DFT results

Sc2IrPd (space group Fm-3m)
functional: r2SCAN
volume: 17.1 Å³ per atom